Simulation summary

HISS predicts that one Sn atom replacing In in the vicinity of the bixbyite-type In2O3(001)/amorphous Al2O3 interface (depth into In2O3 (bixbyite) from interface 1: 0.9 Å) (remark: one site in one model; shallow levels aren't counted) has a stable charge across the gap of bixbyite In2O3 of 1 e.